crystal & space group & case & theory & volume [Å³ per atom] \\
\hline
intermetallic ZnPt$_{2}$In & #25 & -0.5% equibiaxial strain in (010) & rMS-RPBEl & 16 \\
Ti4CSb2N & P-3m1 & - & r²SCAN+SOC & 15 \\